DFT results

## ordered Hf0.75Zr0.25O2 (P1)
DFT-r2SCAN results
remark: doubtful: it includes the strain energy of another functional's geometry
energy of mixing from HfO2 and ZrO2 in the P21/c structure: 0.918 meV/atom